Within PBEsol, ZnAl3 [I4/mmm, tetragonal] is found to have a B_0 of 83 GPa.